First-principles data

Within r2SCAN meta-GGA, HfVInC (space group P-6m2) is found to have a computed band gap of 0.00 eV.
La2AgSn2 (space group C2/m) was studied in r2SCAN meta-GGA, where its largest spin magnetic moment in an atom-centered sphere equals 0.23 Bohr magnetons.
CaGaSi (space group I41md, #109) was studied in r2SCAN meta-GGA, where its imaginary part of the dielectric constant due to interband transitions at 3 eV equals 14 and its imaginary part of the dielectric constant due to interband transitions at 5 eV equals 7.6.
ErTi2Ga4 (space group I4/mmm) was studied in r2SCAN meta-GGA, where its interband ε_2 averaged over 800–2500 nm equals 32.
AuNbZn (space group I4mm, #107) was studied in r2SCAN meta-GGA, where its EFG V_zz (Nb) equals 6.01 ×10²¹ V/m², its Nb quadrupolar asymmetry parameter η_Q equals 0.00, its Nb quadrupolar coupling constant C_Q (absolute value) equals 46.5 MHz, its maximum niobium nuclear quadrupole resonance (NQR) frequency equals 7.75 MHz, its EFG V_zz (Zn) equals -0.94 ×10²¹ V/m² and its Zn quadrupolar asymmetry parameter η_Q equals 0.00.
Al2Co2MnPt2Ti (space group P-4m2, #115) was studied in r2SCAN meta-GGA, where its number of electrons in occupied 5d states per Pt atom equals 8.9, its E_F-referenced center of mass of the occupied Pt 5d partial DOS equals -4.69 eV, its number of electrons in occupied 3p states per Al atom equals 2.6 and its E_F-referenced center of mass of the occupied Al 3p partial DOS equals -4.05 eV.
Cu2Gd2O2SeTe (space group P4mm, #99) was studied in HSE06 hybrid DFT, where its computed band gap equals 1.99 eV.
AlHf3Sb2Zr3 (space group P-62m, #189) was studied in r2SCAN meta-GGA, where its number of electrons in occupied 5s states per Sb atom equals 1.4, its E_F-referenced center of mass of the occupied Sb 5s partial DOS equals -10.35 eV, its number of electrons in occupied 5p states per Sb atom equals 3.7 and its E_F-referenced center of mass of the occupied Sb 5p partial DOS equals -3.67 eV.